Simulation summary

1. diamond-cubic Ge (Fd-3m, no. 227), Sb-vacancy complex (V_Ge–Sb_Ge), at the measured lattice, charge 0, spin 1/2, about Cs symmetry, nucleus: Ge with 4 Ge at 2.45 to 2.47 Å, 2.47 Å from the atom with the most spin: DD-PBE0 on HSE06 geometries (remark: the isotropic part lacks core polarization) isotropic ⁷³Ge hyperfine constant -6.03 MHz, anisotropic ⁷³Ge hyperfine coupling constant b (A∥ = a + 2b) -1.58 MHz
2. quartz-type GeO2, N-Al pair (N_O–Al_Ge), charge +1, spin 1/2, about C1 symmetry, nucleus: Ge with 4 O at 1.71 to 1.77 Å, 4.21 Å from the atom with the most spin: HSE (remark: the isotropic part lacks core polarization) isotropic ⁷³Ge hyperfine constant -4.23 MHz, anisotropic ⁷³Ge hyperfine coupling constant b (A∥ = a + 2b) -0.36 MHz